Task: estimate the r2SCAN+rVV10 result for the reaction HF(g) → F(surface) + 1/2 H2(g) on Mo(110)-(2×1)-O (0.5 ML, threefold hollow sites) after adsorption of 3.6 F atoms/nm² (A = 1.12 nm² per surface cell) (remark: this method missed its lab check).
Answer: average reaction energy from zero to this coverage -1.28 eV

Task: estimate the RPBE//r2SCAN+rVV10 result for the reaction HCl(g) → HCl(surface, split or whole) on pristine monoclinic ZrO2(-111) slab after adding 6.8 HCl per nm² as adsorbate (A = 1.33 nm² per surface cell) (remark: not checked against measurements; a rebuilt layer, which a real surface needn't reach).
Answer: average reaction energy from zero to this coverage -0.66 eV and average reaction energy from 5.3 per nm² to this coverage 0.04 eV